Calculated properties

formula & space group & system & functional & remark & result \\
\hline
Y6Bi17NiO36 & P1 & - & DFT (r2SCAN) & - & V/N 17.1 Å³/atom \\
Fe6Ge2Si(11-21) & P-62m, No. 189 & - & RPBE & - & Ead of O using RPBE -0.12 eV; Ead of C using RPBE 1.91 eV; RPBE adsorption energy difference E_ads(C) − E_ads(O) 2.03 eV \\
Sb2Se2S & Pnma & (301) surface & r2SCAN+rVV10 & - & γ_surf 0.25 J m⁻² \\
titanium indium nitride Ti2In2N & R-3m, No. 166 & - & the RPA on formation and cohesion (on r2SCAN's orbitals) & from hcp Ti and fcc In & formation energy in the random phase approximation -0.84 eV/atom \\
Heusler ScNi2Ga(110) & - & spin-paired calculation & r2SCAN+rVV10 & - & γ_surf 1.74 J m⁻² \\
Sb8Te9 & R-3m, No. 166 & - & rev-vdW-DF2 & - & net spin moment 0.00 μ_B/atom \\
Ti3C2As(10-12) & P63/mmc, No. 194 & - & DFT (PBEsol) & - & γ_surf 2.07 J m⁻² \\
Y2GaSe & Cmcm & - & hybrid DFT (HSE06) & - & theoretical energy gap 0.00 eV \\
actinium iridium chloride Ac4Ir2Cl & R-3m, No. 166 & - & r2SCAN+D4 & - & crystal density 9.26 g/cm³; signed distance to the hull of all other phases (positive above) 13 meV atom⁻¹; density of states at the Fermi energy 0.55 per eV per atom \\
Y15MoAu16 & Fm-3m & (100) surface & DFT (r2SCAN) & - & γ_surf 1.34 J m⁻² \\
luzonite-type InGa3N4 & - & - & HSE06 with spin-orbit coupling where it matters, over all directions & - & CBM effective mass 0.17 m_e \\
barium copper silicide BaCuSi & P213, No. 198 & - & DFT (r2SCAN) & - & average energy of a set of vacancies 1.32 eV \\